DFT results

Compound	Symmetry	Case	Method	Remark	Result
(100) KHI2 surface	I4/mcm, no. 140	11.8 Å film	r2SCAN	-	VBM depth below vacuum 6.40 eV
Bi2O2Te	I4/mmm, no. 139	Bi-site Nb, 1 in 10	HSE06	-	average DOS within approximately ±0.4 eV of the Fermi level 0.210 states/eV per atom
IrRhPd	P-3m1	(0001) surface, 13.3 Å film	r2SCAN+SOC	doubtful: it includes the strain energy of another functional's geometry	specific surface energy 1.46 J m-2
(010) Rb2H2Te surface	C2/c, no. 15	8.9 Å film	HSE06	-	computed minimum direct band gap 2.832 eV
ordered Hg0.25Zn0.75S	R3m, no. 160	neutral antisite Zn on the Hg sublattice (site 1 of 2), 48-atom cell	HSE06	-	computed maximum bandgap in the neighbourhood of the Fermi energy 1.669 eV; computed electronic gap between occupied and empty levels 1.669 eV
B2 VRu	Pm-3m, no. 221	-	LDA	-	average DOS within approximately ±0.4 eV of the Fermi level 1.569 states/eV per atom
In2Al2NAs3	Amm2, no. 38	neutral antisite Al on the As sublattice (site 1 of 2), 32-atom cell, from the pure elements	PET-MAD-S 1.6 (machine-learned potential)	-	defect formation enthalpy ΔH_f 2.13 eV
Cd4Sn3GeAs8	C2, no. 5	-	MS2	doubtful: it includes the strain energy of another functional's geometry	formation energy per atom -0.09 eV per atom
CaLaO4	Cm, no. 8	-	LDA	-	average DOS within approximately ±0.2 eV of the Fermi level 0.993 states/eV per atom
(010) BiGaSe3 surface	P21/m, no. 11	11.7 Å film	HSE06	doubtful: the cells may differ in a second way, such as a distortion that only some of them made, so their differences needn't come from the stated change	VBM depth below vacuum 5.87 eV
(001) Mg2Pd4Sn3 surface	C2/m, no. 12	9.1 Å film	SCAN+rVV10	-	E_vac − E_F 4.84 eV
CsAg3F6	P1, no. 1	Ag-site Hg (site 1 of 3), 1 in 9	SOGGA	doubtful: the moment doesn't fit the electron count, so bands are partly filled on this k-mesh	computed maximum bandgap in the neighbourhood of the Fermi energy 0.962 eV; computed electronic gap between occupied and empty levels 0.000 eV
CaLa4Te5	I4/mmm, no. 139	neutral antisite La on the Ca sublattice, 50-atom cell, from the pure elements	LDA	doubtful: it includes the strain energy of another functional's geometry	defect formation enthalpy ΔH_f 0.15 eV
Mg3Zn8Ga	Cm, no. 8	neutral Zn vacancy defect (site 2 of 6), 36-atom cell, from the pure elements	PET-OMAD-S (machine-learned potential)	-	defect formation enthalpy ΔH_f 0.38 eV
Zr4Ag	I4/m, no. 87	-	EAM (force field)	doubtful: it relaxed to a cell whose proportions differ from the given one's by over 8%	volume 22.2 Å³/atom
(110) VRuIrGa surface	F-43m, no. 216	8.5 Å film	r2SCAN	-	net magnetic moment μ 0.07 μB per atom